Simulation summary

cyclo-CH(O)CHCHCHCHCH adsorbed on Ir(100) by rev-vdW-DF2 -> minimum bond length from adsorbed-species oxygen to surface iridium 2.15 Å, minimum bond length from adsorbed-species carbon to surface iridium 2.07 Å, O–C bond distance in the adsorbate 1.49 Å, r_max(C–C), adsorbate-internal bonds 1.53 Å